Computed values

Crystal & Space group & Functional & ρλ along the c-axis [10⁻¹⁶ Ω m²] \\
\hline
Ca$_{2}$Pd$_{3}$Ag intermetallic & R$\bar{3}$m & DFT-r2SCAN & 15.13 \\
LaCd$_{5}$ intermetallic & P6/mmm & DFT-r2SCAN & 16.32 \\
V$_{3}$AgCu intermetallic & I4mm & DFT-r2SCAN & 14.67 \\
MgYLa2O & P4/mmm & DFT-r2SCAN & 14.71 \\